Simulation summary

Formula	Case	Method	Remark	Charge state stable throughout the band gap of Si₀.₇₅Ge₀.₂₅ [e]
Si dangling bond (backed by three Si) with added SH near the interface of SiO2 on Si0.75Ge0.25(001) strained to Si	0.8 Å from interface 2 on the Si₀.₇₅Ge₀.₂₅ side	HSE06 hybrid DFT	one site in one model; shallow levels aren't counted; a lower structure may be missing; its depth differs with its charge	0.00